First-principles data

PBEsol gives an atomically thin sheet of TaVO5 in #11 (layer number N = 1) a calculated lowest direct band-gap energy E_dir of 2.155 eV.